aminated m-HfO2(001) bearing 3.8 μ-NH2 and 3.8 μ-OH per nm², recoil ejection of Hf(NH2) from the surface, Hf(NH2) incl. shared ligands, outward surface-normal kick, 5 Hf-O, 1 N-Hf surface bonds, Hf 2.15 Å below the top atom, 1.06 nm² cell, 0 K / PBEsol on r2SCAN geometries (remark: not checked against measurements) / rigid separation energy of neutral Hf(NH2) from the surface (no atoms relaxed): 20.17 eV